First-principles data

r2SCAN+rVV10 gives Y on the Zr sublattice paired with a missing O atom at the 180° ferroelectric domain wall on (100) in polar orthorhombic (Pca2₁) ZrO₂ (with the tetragonal pattern reversed and the polar layers in register, charge +1, defect at (0, 0, 0) and (0.25, -0.25, -0.25) of the non-polar parent's cell, 3-fold O site, one defect per 51 Å² of wall) (remark: not checked against measurements; the wall slides freely from some places; the wall is held partway through a step, so it depends on the defects' spacing; uncorrected for its images' field, which can attract the wall) a defect-to-DW binding energy (positive means attraction) of 0.858 eV.
ωB97M-V/C-PCM//B3LYP-D4 predicts that water-induced Ge–Si bond scission in aqueous GeH(SiH₃)F-SiH₃ (a molecular model of SiGe) (associative route in pure H₂O, 3 explicit waters in addition to the reactants) (remark: this method missed its lab check; no saddle was found, so a constrained structure stands in for it) has a Gibbs free energy of the first transition state (Ge-O bond formation) relative to the separated reactants at 25 °C of 28.5 kJ/mol.
transition-state theory on optB88-vdW//r2SCAN+rVV10 predicts that the reaction O-H* + Mo(NtBu)2(NMe2)2 → O-Mo(NtBu)2(NMe2)* + HNMe2 (Mo(NtBu)2(NMe2)2 = bis(tert-butylimido)bis(dimethylamido)molybdenum) at a full inhibitor layer of butylphosphonic acid (bound by BuPO3H2 + OH* → PC4H10O3* + H2O; 5.4 per nm²) on amorphous Al2O3 with 7.2 OH per nm² (1.11 nm² cell, gas at 10 Pa) (remark: not checked against measurements; crowded by its periodic images; from a constrained structure, not a true saddle; one patch of a glass that a learned potential made; the reference layer relaxed to a lower form; the slab has a lower form; with estimated vibrations) has a log10(k/s⁻¹) from the adsorbed state at 250 °C of -172.2.
r2SCAN on r2SCAN+rVV10 geometries gives one HCl molecule in PSG with a cation fraction P/(P + Si) of 1/9 (model Si₃₂P₄O₇₄) (remark: not checked against measurements; the glass is a bond-switching model; for the intact gas, which may also react with the glass; in some cells a lower path may be missing) a median percolation barrier for permeation through 5 glass cells, each measured from the free gas of 1.39 eV and a median migration energy Em of 5 model cells (deepest site to the peak of the lowest-barrier path across the glass) of 1.59 eV.